Simulation summary

* Cu2CdSnSeTe3 (space group Cm), -3% uniaxial strain along [100]: DFT-r2SCAN lattice constant a 8.439 Å, lattice constant b 8.714 Å, lattice constant c 7.468 Å, density 5.986 g/cm³, mean distance to the nearest neighbour 2.535 Å, shortest distance from Te to its first shell of neighbours 2.563 Å
* Rb2NaCoH6 (space group P-3m1, no. 164), +2.4% shear strain between [0001] and [1-100]: DFT-PBEsol computed smallest direct gap 1.859 eV